Relaxed structures from a DFT study of interstitial O near the interface of ZrO2/SiO2 on Si(001)

They can include metastable forms and reference structures, such as a clean host or a free molecule. Learned potentials proposed many of the starting structures, and made any amorphous part.

A periodic cell (H4O131Si122Zr33, charge -2), relaxed in HSE06:
290
Lattice="10.8885 0 0 0 10.8885 0 1.0815 -0.3679 38.1182" pbc="T T T"
O 3.079 8.231 -0.001
O 2.913 2.693 0.235
Si 4.081 3.828 0.314
O 8.371 8.086 0.287
Si 9.51 9.243 0.286
Si 2.05 7.024 0.375
Si 1.647 1.695 0.456
Si 7.242 6.951 0.532
Si 4.161 9.362 0.458
Si 7.552 1.769 0.594
Si 9.227 3.543 0.656
Si 0.297 8.121 1.559
Si 2.883 0.022 1.653
Si 8.534 -0.008 1.738
Si 5.726 2.759 1.685
Si 3.071 5.439 1.734
Si 8.353 5.356 1.83
Si 5.684 8.17 1.788
Si 0.153 2.727 1.891
Si 4.33 1.349 3.005
Si 9.842 6.765 3.014
Si 1.583 9.495 3.024
Si 1.617 4.129 3.092
Si 7.093 9.547 3.076
Si 9.834 1.258 3.222
Si 6.979 4.073 3.191
Si 4.388 6.768 3.152
Si 5.688 -0.002 4.409
Si 2.985 2.709 4.397
Si 8.464 8.134 4.389
Si 2.966 8.156 4.41
Si 8.405 2.673 4.463
Si 0.269 5.458 4.458
Si 0.312 10.8 4.516
Si 5.694 5.436 4.56
Si 1.665 1.337 5.805
Si 7.04 1.329 5.806
Si 4.307 4.046 5.827
Si 9.793 4.056 5.792
Si 1.626 6.809 5.801
Si 7.117 6.803 5.822
Si 4.345 9.509 5.782
Si 9.795 9.46 5.818
Si 8.423 -0.039 7.131
Si 0.274 2.692 7.148
Si 3.013 -0.017 7.175
Si 5.696 2.694 7.159
Si 2.967 5.438 7.154
Si 8.453 5.413 7.177
Si 0.267 8.12 7.182
Si 5.723 8.158 7.154
Si 4.376 1.341 8.541
Si 9.781 1.321 8.491
Si 7.064 4.043 8.513
Si 1.622 4.077 8.508
Si 4.359 6.773 8.506
Si 1.638 9.488 8.512
Si 7.092 9.509 8.521
Si 9.808 6.765 8.553
Si 11.125 -0.064 9.837
Si 5.759 -0.012 9.884
Si 3.018 2.75 9.851
Si 8.413 2.667 9.867
Si 5.715 5.408 9.872
Si 11.159 5.399 9.904
Si 3.02 8.143 9.872
Si 8.434 8.134 9.889
Si 1.628 1.338 11.079
Si 9.747 4.038 11.217
Si 1.656 6.775 11.227
Si 7.06 6.771 11.233
Si 4.428 9.495 11.214
Si 7.092 1.321 11.303
Si 4.386 4.069 11.283
Si 9.78 9.489 11.272
Si 3.041 0.053 12.405
Si 11.128 2.603 12.444
Si 8.398 5.413 12.595
Si 3.039 5.478 12.617
Si 5.76 8.136 12.643
Si 11.181 8.123 12.585
Si 8.403 -0.089 12.693
Si 5.746 2.7 12.672
Si 1.609 3.987 13.707
Si 1.748 9.563 13.736
Si 4.351 1.28 13.937
Si 9.845 1.269 13.934
Si 9.809 6.756 13.939
Si 7.067 4.089 14.064
Si 4.335 6.881 14.061
Si 7.1 9.425 14.156
Si 2.691 2.474 15.09
Si 11.015 5.114 15.071
Si 0.626 0.123 15.156
Si 8.777 2.904 15.201
Si 3.392 8.767 15.198
Si 5.204 10.372 15.215
Si 5.902 5.736 15.374
Si 8.336 7.788 15.481
O 1.626 1.339 15.567
O 9.925 4.001 15.628
O 7.132 6.732 15.759
H 0.959 5.728 16.122
O 3.084 3.268 16.438
O 8.21 2.142 16.517
O 11.288 10.18 16.539
H 5.468 -0.097 16.619
O 2.663 8.715 16.675
O 5.143 5.443 16.776
O 9.039 8.024 16.937
Si 1.399 9.323 17.523
O 6.555 3.617 17.817
O 10.14 5.785 17.817
Si 7.872 2.695 18.016
Si 2.628 3.32 18.003
O 1.119 3.934 18.12
Si 9.978 7.366 18.121
O 0.536 8.077 18.052
Si 5.369 4.653 18.181
O 9.253 3.421 18.489
O 2.622 1.836 18.591
O 3.892 4.133 18.64
Si 10.533 4.438 18.654
O 1.955 10.223 18.723
O 7.373 1.528 18.965
O 5.983 5.556 19.361
Si 1.989 0.724 19.582
O 9.37 7.507 19.593
O 11.346 1.166 19.904
O 10.655 4.776 20.202
O 6.499 10.254 20.186
Si 7.37 0.727 20.389
O 8.956 0.397 20.564
O 2.831 0.618 20.924
Si 6.247 5.354 20.956
Si 10.296 1.05 21.123
Si 9.429 7.845 21.186
O 7.773 4.976 21.395
O 5.232 4.197 21.493
O 10.389 9.035 21.509
O 6.843 1.6 21.624
O 7.9 8.053 21.624
O 5.961 6.725 21.719
Zr 6.122 9.074 21.719
O 3.262 5.883 21.778
O 10.022 2.485 21.881
Zr 9.757 4.505 21.923
O 2.84 3.243 22.25
O 1.578 7.787 22.247
O 4.149 8.45 22.169
Si 3.871 4.468 22.303
O 9.7 6.624 22.283
O 10.914 0.323 22.428
Si 3.055 7.31 22.51
O 4.913 -0.209 22.777
Zr 3.188 1.075 22.838
O 7.34 10.096 22.904
O 11.294 4.756 23.221
Zr 7.576 6.59 23.229
Zr 11.503 9.283 23.183
Zr 6.601 0.881 23.528
O 2.413 10.072 23.455
O 1.562 1.879 23.803
O 4.791 2.109 23.805
O 3.834 4.71 23.948
O 8.852 4.874 23.969
O 6.452 5.059 23.985
Zr 10.421 1.597 24.054
O 8.429 2.107 24.064
O 5.909 7.685 24.138
O 3.305 7.282 24.194
Zr 1.88 3.846 24.277
Zr 4.302 9.329 24.279
Zr 10.403 6.091 24.721
O 8.648 7.424 24.785
O 11.409 7.905 24.767
O 10.629 -0.191 24.884
Zr 7.497 3.65 25.134
Zr 5.047 6.056 25.094
O 5.944 10.232 25.156
O 3.548 0.405 25.267
O 10.987 3.118 25.391
O 1.334 5.546 25.519
O 6.613 1.723 25.631
Zr 4.545 2.249 25.806
O 2.695 3.07 26.033
O 5.585 4.077 26.116
Zr 2.081 7.364 26.125
O 3.621 8.816 26.193
O 6.646 6.357 26.497
O 3.719 6.093 26.648
O 9.756 6.074 26.636
O 8.559 9.799 26.555
Zr 8.265 7.635 26.783
Zr 6.76 -0.176 26.858
Zr 10.464 10.45 26.907
O 1.233 9.183 27.037
O 1.411 0.833 27.102
O 7.976 3.8 27.056
Zr 2.995 10.542 27.053
O 9.884 1.499 27.192
Zr 0.907 2.773 27.245
O 4.717 0.928 27.5
O 6.515 8.875 27.742
Zr 6.469 4.948 28.005
O 9.951 8.02 28.08
O 1.802 6.877 28.193
O 7.236 1.187 28.348
O 10.365 3.977 28.338
Zr 8.853 2.539 28.536
O 2.214 3.809 28.475
O 4.873 3.713 28.646
Zr 3.321 5.519 28.609
O 8.03 6.202 28.66
Zr 9.955 5.952 28.768
O 5.169 6.436 29.006
Zr 11.682 8.576 29.117
O 2.755 9.684 29.059
O 10.574 10.379 29.051
Zr 5.571 1.911 29.334
Zr 5.792 8.351 29.537
O 0.858 1.934 29.605
O 7.263 3.499 29.582
O 5.377 10.494 29.831
O 3.699 1.519 30.063
O 10.965 7.023 30.261
Zr 2.343 3.002 30.355
O 9.193 1.868 30.451
O 2.847 5.154 30.535
O 7.38 8.236 30.591
Zr 3.586 10.365 30.684
Zr 10.854 0.523 30.756
O 9.529 4.592 31.022
O 4.444 8.499 31.112
O 0.904 9.394 31.063
O 5.845 2.479 31.445
Zr 7.903 3.256 31.551
O 1.942 0.874 31.821
O 1.087 3.7 31.892
Si 7.699 8.454 32.148
O 3.543 3.437 32.236
Si 10.595 4.486 32.201
O 7.077 4.947 32.307
Zr 11.141 7.898 32.286
O 9.16 7.916 32.446
O 9.872 0.116 32.49
O 2.414 7.245 32.453
O 7.439 10 32.533
Zr 2.521 5.215 32.615
Si 4.832 2.619 32.703
O 11.235 5.844 32.788
O 7.834 1.763 32.878
O 3.219 9.869 32.926
O 6.528 7.621 32.995
Si 8.406 0.286 33.124
O 4.236 1.17 33.141
Zr 4.078 7.99 33.137
Si 2.74 0.5 33.188
O 4.757 5.977 33.191
Si 6.399 5.971 33.311
O 9.87 3.594 33.38
O 5.435 3.317 34.063
O 11.211 8.698 34.141
O 1.933 0.798 34.532
O 2.429 5.227 34.606
O 7.22 5.852 34.732
O 8.281 0.082 34.758
Si 10.041 3.443 35.003
O 3.431 7.642 35.035
O 11.555 2.887 35.405
O 8.857 2.501 35.549
O 9.288 7.455 35.496
O 3.519 2.525 35.606
Si 5.139 2.79 35.575
O 9.656 4.902 35.587
Si 2.467 6.47 35.621
Si 10.786 8.126 35.563
Si 1.994 1.936 35.678
Si 8.507 6.055 35.697
Si 7.851 1.249 35.772
O 6.242 1.586 35.751
O 11.858 6.994 35.985
O 5.466 3.783 36.845
O 10.822 9.209 36.823
O 1.928 1.21 37.14
O 2.912 5.886 37.092
O 7.87 6.007 37.203
O 8.169 0.76 37.283
H 5.897 9.567 37.374
H 10.812 3.62 37.466

A periodic cell (H4O131Si122Zr33, charge +1, net moment 1 μB), relaxed in HSE06:
290
Lattice="10.8885 0 0 0 10.8885 0 1.0815 -0.3679 38.1182" pbc="T T T"
O 2.865 2.733 0.191
O 8.327 8.124 0.247
Si 4.046 3.853 0.292
Si 9.474 9.271 0.277
Si 1.607 1.731 0.43
Si 2.015 7.054 0.381
Si 4.111 9.397 0.431
Si 7.211 6.978 0.507
Si 7.524 1.803 0.581
Si 9.19 3.581 0.628
Si 2.839 0.06 1.631
Si 0.254 8.152 1.552
Si 8.497 0.026 1.724
Si 5.686 2.786 1.663
Si 3.043 5.468 1.722
Si 8.318 5.392 1.81
Si 5.641 8.203 1.751
Si 0.113 2.767 1.863
Si 4.282 1.389 2.985
Si 9.795 6.804 3.004
Si 1.537 9.539 3.004
Si 7.042 9.584 3.05
Si 1.572 4.169 3.07
Si 4.349 6.813 3.131
Si 9.792 1.303 3.201
Si 6.933 4.113 3.163
Si 5.64 0.039 4.388
Si 8.356 2.718 4.438
Si 2.938 2.752 4.377
Si 0.226 5.499 4.441
Si 2.92 8.2 4.387
Si 8.412 8.179 4.369
Si 0.266 -0.043 4.496
Si 5.652 5.479 4.533
Si 1.613 1.386 5.785
Si 6.987 1.38 5.783
Si 4.258 4.098 5.8
Si 9.741 4.103 5.769
Si 1.574 6.861 5.784
Si 7.062 6.851 5.799
Si 9.74 9.513 5.795
Si 4.291 9.556 5.761
Si 8.371 0.017 7.109
Si 0.217 2.738 7.126
Si 5.643 2.751 7.136
Si 2.918 5.489 7.131
Si 8.401 5.466 7.149
Si 5.664 8.204 7.133
Si 2.957 0.034 7.155
Si 0.21 8.178 7.164
Si 4.313 1.4 8.516
Si 9.723 1.375 8.478
Si 1.564 4.13 8.475
Si 7.012 4.106 8.486
Si 4.295 6.829 8.493
Si 9.743 6.828 8.529
Si 1.574 9.552 8.499
Si 7.031 9.565 8.487
Si 5.698 0.043 9.847
Si 11.06 -0.003 9.842
Si 8.358 2.735 9.844
Si 2.945 2.802 9.827
Si 5.666 5.473 9.848
Si 11.101 5.457 9.864
Si 2.949 8.203 9.862
Si 8.366 8.203 9.867
Si 1.557 1.403 11.088
Si 4.328 4.124 11.233
Si 9.695 4.114 11.186
Si 1.557 6.852 11.206
Si 6.99 6.853 11.214
Si 4.353 9.57 11.188
Si 7.028 1.382 11.256
Si 9.711 9.547 11.272
Si 2.972 0.112 12.415
Si 11.068 2.711 12.463
Si 5.638 2.708 12.621
Si 2.967 5.521 12.559
Si 8.366 5.512 12.551
Si 5.709 8.238 12.641
Si 11.069 8.156 12.617
Si 8.311 -0.004 12.684
Si 1.586 4.072 13.717
Si 1.668 9.6 13.718
Si 9.853 1.264 13.871
Si 7.002 4.135 13.873
Si 4.091 7.104 13.904
Si 4.273 1.328 13.962
Si 9.701 6.802 14.015
Si 7.02 9.544 14.169
Si 2.639 2.546 15.113
Si 11.016 5.189 15.094
Si 0.576 0.194 15.213
Si 3.28 8.839 15.295
Si 5.116 10.44 15.275
Si 8.195 7.907 15.514
O 1.587 1.392 15.6
Si 8.488 3.604 15.641
O 10.083 3.902 15.585
O 6.774 7.073 15.634
Si 6.519 5.479 15.794
H 0.879 5.817 16.201
O 3.019 3.335 16.469
O 7.905 4.92 16.466
O 8.139 2.314 16.566
O 11.203 10.252 16.583
H 5.391 -0.016 16.672
O 2.466 8.663 16.711
O 5.293 5.264 16.822
O 8.842 8.012 17.02
Si 1.263 9.364 17.587
Si 2.558 3.369 18.028
O 10.081 5.897 18.081
Si 7.858 2.654 18.152
O 6.376 3.324 18.228
O 1.044 3.958 18.15
O 11.186 8.252 18.224
Si 5.319 4.546 18.289
Si 9.768 7.471 18.268
O 2.644 1.879 18.616
O 9.215 3.457 18.595
O 3.783 4.214 18.695
O 1.96 10.252 18.727
Si 10.496 4.476 18.76
O 7.634 1.318 18.985
O 5.952 5.518 19.408
Si 2.059 0.741 19.592
O 9.031 7.729 19.705
O 11.439 1.212 19.97
O 6.683 10.015 20.068
O 10.728 4.708 20.322
Si 7.575 0.464 20.351
O 9.151 0.162 20.634
O 2.943 0.563 20.917
Si 6.398 5.145 20.931
Si 10.419 0.973 21.181
O 7.84 4.488 21.187
Si 9.218 7.96 21.314
Zr 5.994 8.756 21.412
O 5.296 4.112 21.548
O 6.387 6.616 21.619
O 7.06 1.189 21.69
O 10.401 8.904 21.688
O 3.276 5.719 21.792
Zr 9.729 4.421 21.948
O 10.061 2.364 21.991
O 4.148 8.189 21.96
O 9.333 6.548 22.15
O 7.878 8.538 22.123
O 2.861 3.117 22.262
Si 3.908 4.326 22.314
O 1.566 7.637 22.282
O 11.119 0.246 22.448
Si 3.038 7.146 22.496
O 5.403 10.242 22.677
Zr 3.143 0.998 22.854
Zr 0.717 9.183 23.238
O 11.301 4.769 23.266
Zr 7.605 6.616 23.449
O 2.614 9.919 23.382
Zr 6.596 0.839 23.609
O 4.889 1.899 23.676
O 1.628 1.786 23.862
O 3.877 4.548 23.966
O 8.876 4.852 24.047
O 6.489 4.996 23.96
Zr 10.458 1.507 24.09
O 8.432 1.968 24.099
O 3.374 7.176 24.159
O 5.904 7.599 24.156
Zr 1.868 3.8 24.288
Zr 4.457 9.184 24.263
O 11.488 7.801 24.805
Zr 10.447 5.997 24.866
O 8.755 7.425 24.902
O 10.657 10.583 24.866
O 6.251 10.147 24.995
Zr 5.052 5.907 25.121
O 3.727 0.286 25.204
Zr 7.526 3.592 25.161
O 11.016 3.044 25.38
O 6.591 1.668 25.625
O 1.4 5.451 25.589
Zr 4.552 2.171 25.83
O 2.731 2.991 26.025
O 5.609 3.989 26.075
Zr 2.165 7.286 26.163
O 3.73 8.739 26.161
O 6.721 6.252 26.463
O 8.619 9.743 26.646
O 3.779 6.003 26.656
O 9.803 5.977 26.737
Zr 6.829 -0.256 26.878
Zr 8.323 7.565 26.912
Zr 10.538 10.392 26.938
O 1.487 0.756 27.016
O 1.306 9.103 27.027
O 8.01 3.728 27.055
Zr 3.045 10.444 27.053
O 9.948 1.434 27.177
Zr 0.959 2.7 27.291
O 4.73 0.877 27.472
O 6.511 8.815 27.708
Zr 6.523 4.894 28.036
O 1.922 6.849 28.211
O 10.001 7.927 28.151
O 7.278 1.12 28.313
O 10.408 3.901 28.348
O 2.269 3.743 28.474
Zr 8.908 2.465 28.553
O 4.933 3.658 28.619
Zr 3.388 5.445 28.659
O 8.049 6.166 28.691
Zr 9.98 5.851 28.902
O 5.232 6.376 29.002
O 2.818 9.664 29.032
O 10.643 10.315 29.033
Zr 0.859 8.498 29.142
Zr 5.621 1.86 29.359
O 0.908 1.857 29.538
O 7.32 3.437 29.57
Zr 5.802 8.313 29.555
O 5.425 10.478 29.817
O 3.745 1.492 30.049
O 11.068 6.94 30.277
O 9.259 1.835 30.447
Zr 2.358 2.943 30.377
O 2.891 5.086 30.539
O 7.41 8.216 30.558
Zr 3.629 10.345 30.688
Zr 10.902 0.465 30.764
O 9.572 4.619 30.942
O 4.46 8.472 31.083
O 0.947 9.35 31.054
O 5.869 2.473 31.427
Zr 7.938 3.228 31.577
O 1.966 0.855 31.787
O 1.083 3.671 31.865
Si 7.732 8.406 32.128
O 3.54 3.38 32.239
Si 10.606 4.485 32.162
O 7.096 4.917 32.275
Zr 11.183 7.873 32.329
O 2.444 7.201 32.445
O 9.195 7.855 32.392
O 9.896 0.07 32.468
O 7.476 9.947 32.518
Si 4.851 2.583 32.694
Zr 2.545 5.173 32.65
O 7.847 1.703 32.827
O 11.258 5.814 32.793
O 6.543 7.577 32.948
O 3.219 9.834 32.885
Si 8.429 0.236 33.119
O 4.269 1.111 33.079
Si 2.76 0.47 33.172
O 4.767 5.94 33.169
Zr 4.095 7.955 33.158
O 9.81 3.593 33.293
Si 6.412 5.932 33.292
O 5.451 3.29 34.038
O 11.211 8.704 34.135
O 1.942 0.778 34.497
O 2.441 5.214 34.613
O 8.285 0.063 34.744
O 7.223 5.828 34.704
Si 10.016 3.432 34.94
O 3.436 7.619 35.017
O 11.536 2.874 35.302
O 3.509 2.516 35.541
O 8.826 2.498 35.468
O 9.658 4.898 35.513
O 9.284 7.452 35.456
Si 1.979 1.936 35.636
Si 5.132 2.777 35.561
Si 2.46 6.462 35.635
Si 10.773 8.132 35.565
O 6.228 1.565 35.72
Si 8.51 6.048 35.675
Si 7.839 1.239 35.752
O 11.85 6.993 35.952
O 5.45 3.782 36.813
O 10.812 9.218 36.807
O 1.893 1.241 37.103
O 2.892 5.893 37.1
O 7.878 6 37.174
O 8.17 0.785 37.261
H 5.838 9.602 37.34
H 10.762 3.639 37.422
O 4.104 7.901 38.092

A periodic cell (H4O131Si122Zr33, charge +2), relaxed in HSE06:
290
Lattice="10.8885 0 0 0 10.8885 0 1.0815 -0.3679 38.1182" pbc="T T T"
O 2.859 2.746 0.222
Si 4.044 3.859 0.278
O 8.332 8.128 0.272
Si 9.477 9.274 0.26
Si 1.603 1.735 0.422
Si 2.025 7.056 0.361
Si 4.118 9.409 0.418
Si 7.216 6.977 0.496
Si 7.529 1.81 0.561
Si 9.197 3.589 0.614
Si 2.845 0.067 1.635
Si 0.261 8.154 1.56
Si 8.499 0.032 1.724
Si 5.692 2.791 1.668
Si 3.047 5.474 1.732
Si 5.646 8.212 1.748
Si 8.324 5.393 1.813
Si 0.109 2.772 1.87
Si 4.285 1.397 2.982
Si 9.799 6.806 2.999
Si 1.541 9.545 3.003
Si 7.047 9.589 3.042
Si 1.574 4.171 3.068
Si 4.354 6.827 3.128
Si 9.788 1.308 3.203
Si 6.936 4.119 3.163
Si 5.644 0.045 4.393
Si 8.353 2.722 4.449
Si 2.943 2.757 4.384
Si 0.226 5.502 4.448
Si 2.923 8.209 4.396
Si 8.416 8.184 4.374
Si 0.267 -0.038 4.502
Si 5.657 5.489 4.537
Si 1.615 1.39 5.787
Si 6.986 1.382 5.789
Si 4.262 4.108 5.802
Si 9.741 4.107 5.774
Si 1.574 6.868 5.787
Si 7.065 6.862 5.802
Si 9.742 9.518 5.798
Si 4.296 9.563 5.764
Si 8.37 0.02 7.121
Si 0.22 2.742 7.13
Si 5.641 2.761 7.145
Si 2.921 5.498 7.134
Si 5.669 8.211 7.144
Si 2.959 0.039 7.163
Si 8.402 5.469 7.157
Si 0.21 8.184 7.172
Si 4.314 1.401 8.524
Si 9.724 1.382 8.481
Si 1.565 4.137 8.476
Si 7.012 4.113 8.493
Si 4.296 6.836 8.497
Si 9.741 6.841 8.54
Si 1.575 9.557 8.506
Si 7.031 9.572 8.497
Si 11.056 0.002 9.848
Si 8.36 2.739 9.848
Si 2.943 2.812 9.834
Si 5.701 0.054 9.856
Si 5.667 5.479 9.854
Si 11.105 5.461 9.869
Si 2.953 8.21 9.868
Si 8.361 8.206 9.879
Si 1.562 1.4 11.092
Si 4.335 4.124 11.238
Si 9.691 4.123 11.186
Si 1.559 6.862 11.212
Si 6.989 6.854 11.225
Si 4.358 9.572 11.195
Si 7.029 1.392 11.261
Si 9.712 9.555 11.283
Si 2.976 0.117 12.421
Si 11.068 2.724 12.463
Si 5.641 2.712 12.628
Si 2.972 5.519 12.563
Si 8.365 5.511 12.56
Si 5.717 8.249 12.645
Si 11.068 8.158 12.625
Si 8.297 -0.003 12.691
Si 1.589 4.074 13.72
Si 1.671 9.602 13.715
Si 9.882 1.239 13.842
Si 7.001 4.136 13.882
Si 4.071 7.133 13.89
Si 4.277 1.332 13.969
Si 9.697 6.803 14.022
Si 7.019 9.547 14.189
Si 2.642 2.549 15.121
Si 11.012 5.184 15.097
Si 0.582 0.191 15.224
Si 3.282 8.849 15.31
Si 5.117 10.449 15.291
Si 8.19 7.903 15.524
O 1.592 1.39 15.595
O 10.079 3.888 15.559
O 6.761 7.075 15.618
Si 8.482 3.61 15.651
Si 6.518 5.481 15.803
H 0.879 5.801 16.206
O 3.015 3.342 16.47
O 7.916 4.938 16.459
O 8.136 2.312 16.558
O 11.199 10.245 16.582
H 5.392 -0.005 16.687
O 2.456 8.659 16.709
O 5.29 5.267 16.821
O 8.835 8.002 17.022
Si 1.256 9.36 17.599
Si 2.556 3.367 18.035
O 1.041 3.955 18.145
O 10.079 5.888 18.071
Si 7.854 2.645 18.154
O 6.376 3.325 18.204
O 11.177 8.246 18.221
Si 5.319 4.544 18.292
Si 9.762 7.46 18.277
O 2.647 1.873 18.607
O 9.214 3.451 18.579
O 3.783 4.213 18.693
O 1.958 10.252 18.725
Si 10.493 4.47 18.764
O 7.619 1.31 18.977
O 5.958 5.513 19.403
Si 2.062 0.741 19.596
O 9.023 7.716 19.705
O 11.444 1.216 19.967
O 6.684 10.002 20.06
Si 7.576 0.451 20.346
O 10.724 4.705 20.32
O 9.157 0.159 20.605
O 2.951 0.558 20.914
Si 6.402 5.143 20.931
Si 10.417 0.97 21.174
O 7.842 4.48 21.175
Si 9.216 7.956 21.316
Zr 5.993 8.754 21.416
O 5.298 4.109 21.541
O 6.393 6.614 21.614
O 7.071 1.173 21.687
O 10.406 8.897 21.669
O 3.277 5.712 21.786
O 4.146 8.182 21.947
O 10.056 2.359 21.982
Zr 9.726 4.415 21.954
O 9.331 6.543 22.149
O 7.881 8.539 22.125
O 2.866 3.11 22.256
Si 3.91 4.321 22.311
O 1.565 7.631 22.275
O 11.109 0.239 22.441
Si 3.038 7.14 22.489
O 5.394 10.244 22.675
Zr 3.151 0.993 22.856
Zr 0.716 9.177 23.23
O 11.301 4.764 23.261
O 2.611 9.914 23.376
Zr 7.606 6.617 23.451
Zr 6.598 0.833 23.61
O 4.894 1.899 23.674
O 1.628 1.78 23.853
O 3.878 4.544 23.961
O 8.876 4.847 24.043
O 6.49 4.994 23.955
Zr 10.457 1.501 24.084
O 8.432 1.967 24.095
O 5.902 7.599 24.148
O 3.375 7.172 24.153
Zr 1.869 3.794 24.282
Zr 4.453 9.182 24.261
O 11.489 7.795 24.799
Zr 10.449 5.992 24.864
O 8.758 7.422 24.9
O 10.657 10.579 24.861
O 6.251 10.142 24.991
Zr 5.051 5.904 25.115
O 3.726 0.283 25.194
Zr 7.526 3.588 25.158
O 11.017 3.04 25.374
O 6.593 1.662 25.624
O 1.401 5.446 25.584
Zr 4.554 2.17 25.827
O 2.73 2.987 26.019
O 5.609 3.986 26.071
Zr 2.164 7.282 26.156
O 3.729 8.736 26.157
O 6.721 6.248 26.458
O 8.619 9.74 26.643
O 3.779 6 26.653
O 9.804 5.971 26.734
Zr 6.829 -0.26 26.874
Zr 8.322 7.562 26.908
Zr 10.537 10.389 26.931
O 1.486 0.754 27.013
O 1.305 9.1 27.021
Zr 3.044 10.442 27.046
O 8.009 3.723 27.053
O 9.948 1.432 27.173
Zr 0.958 2.698 27.282
O 4.727 0.873 27.468
O 6.514 8.808 27.704
Zr 6.522 4.891 28.031
O 10.002 7.921 28.148
O 1.917 6.843 28.206
O 7.277 1.114 28.311
O 10.407 3.896 28.347
Zr 8.907 2.46 28.547
O 2.268 3.738 28.471
O 4.931 3.652 28.615
Zr 3.385 5.442 28.651
O 8.049 6.16 28.688
Zr 9.98 5.847 28.893
O 5.23 6.372 28.998
O 2.816 9.657 29.024
O 10.642 10.311 29.03
Zr 0.859 8.494 29.133
Zr 5.619 1.855 29.351
O 0.908 1.852 29.539
Zr 5.805 8.307 29.547
O 7.317 3.431 29.567
O 5.42 10.466 29.809
O 3.746 1.485 30.051
O 11.066 6.94 30.278
O 9.255 1.829 30.446
Zr 2.359 2.937 30.37
O 2.889 5.084 30.536
O 7.412 8.213 30.555
Zr 3.625 10.336 30.678
Zr 10.901 0.461 30.757
O 9.57 4.611 30.944
O 0.954 9.346 31.049
O 4.46 8.464 31.082
O 5.872 2.462 31.426
Zr 7.938 3.22 31.567
O 1.968 0.852 31.789
O 1.086 3.667 31.864
Si 7.733 8.405 32.123
O 3.543 3.378 32.235
Si 10.609 4.48 32.159
O 7.1 4.91 32.277
Zr 11.182 7.866 32.31
O 2.445 7.198 32.444
O 9.196 7.856 32.397
O 9.899 0.064 32.467
O 7.474 9.946 32.518
Zr 2.545 5.17 32.636
Si 4.852 2.579 32.687
O 7.852 1.704 32.838
O 11.258 5.809 32.791
O 6.545 7.574 32.945
O 3.226 9.832 32.886
Si 8.432 0.233 33.113
O 4.269 1.115 33.096
Zr 4.099 7.953 33.143
Si 2.763 0.466 33.169
O 4.769 5.936 33.168
O 9.819 3.588 33.297
Si 6.413 5.93 33.284
O 5.451 3.29 34.034
O 11.223 8.694 34.129
O 1.946 0.773 34.5
O 2.441 5.208 34.611
O 8.29 0.057 34.743
O 7.225 5.827 34.703
Si 10.021 3.43 34.936
O 3.443 7.618 35.018
O 11.539 2.874 35.314
O 8.837 2.494 35.483
Si 5.134 2.773 35.549
O 9.661 4.892 35.522
O 9.292 7.448 35.466
Si 1.981 1.935 35.629
O 3.513 2.512 35.559
Si 2.467 6.46 35.618
Si 10.784 8.123 35.552
Si 7.843 1.237 35.74
O 6.233 1.568 35.726
Si 8.514 6.044 35.663
O 11.861 6.994 35.968
O 5.45 3.78 36.811
O 10.814 9.216 36.8
O 1.892 1.243 37.106
O 2.904 5.89 37.094
O 7.883 6 37.171
O 8.166 0.779 37.258
H 5.841 9.615 37.328
H 10.785 3.663 37.422
O 4.11 7.909 38.1
